DFT results

Calculations on La3Pt7B2 [R-3m] with r2SCAN yield a DOS at the Fermi level (SOC included) of 0.40 per eV per atom and a binding energy per atom relative to free atoms (SOC included) of 5.94 eV/atom. With r2SCAN, we obtain for Sc2Si3 [Fdd2] an unscreened plasma energy of the conduction electrons of 2.98 eV, a minimum Drude plasma frequency over polarization directions of 2.48 eV, a first (lowest) plasmon energy of 17.26 eV, a total solar absorptance of an opaque surface of 41 %, a daylight transmittance of a 10 nm film of 18 % and a width of the photon-energy range with hyperbolic dispersion of 0.00 eV. With r2SCAN, we obtain for LaRh2ZnSi [P4/nmm] an unscreened plasma energy of the conduction electrons of 3.89 eV, a minimum Drude plasma frequency over polarization directions of 3.76 eV, a first (lowest) plasmon energy of 14.44 eV, a total solar absorptance of an opaque surface of 43 %, a daylight transmittance of a 10 nm film of 23 % and a width of the photon-energy range with hyperbolic dispersion of 0.00 eV. Calculations on Sc3IrPd2 [P4/mmm] with r2SCAN yield a Bader volume averaged over Sc sites of 10.4 Å^3, a Bader volume averaged over Ir sites of 25.3 Å^3 and a Bader volume averaged over Pd sites of 24.0 Å^3.